First-principles data

V2SeS (C2/m); MACE-MPA-0 (machine-learned potential); average volume per atom 15.0 Å3/atom